Crystal	System	Method	Remark	Φn(top interface) − Φn(stoichiometric top interface) [eV]
FE Hf₀.₅Zr₀.₅O₂(111) (Pca2_1) between (111)-oriented platinum plates with no voltage across them	6 cation planes thick, ordered alloy, fcc Pt strained to fit the film, abrupt single-domain model, polarization counted from cubic fluorite, with La in place of all the outermost cations and 1/2 O removed for each outermost cation at its top interface, polarized toward the top interface	RPBE on r2SCAN+rVV10 geometries	not checked against measurements; an electrode reconstructed; an electrode reconstructed in the reference capacitor	0.56
(001)-oriented polar orthorhombic Hf₀.₅Zr₀.₅O₂ (space group Pca2_1) between short-circuited titanium-terminated TiN(111) electrodes	8 cation planes thick, ordered alloy, rock-salt TiN strained to fit the film, abrupt single-domain model, polarization counted from cubic fluorite, with 1/2 O added for each outermost cation at its top interface, polarized toward the top interface	LDA on r2SCAN+rVV10 geometries	not checked against measurements; electrons in the film probably pin an interface's barrier; the reference film became distorted at an interface	0.12